Computed values

crystal & symmetry & system & functional & minimum optical phonon frequency ω_min at the Γ point (imaginary modes negative) [cm^-1] \\
\hline
ordered Si0.5Ge0.5 & P3m1 & ε_biax = +1.6% in the (0001) plane, all other strains zero & GFN1-xTB (tight binding) & 49.26 \\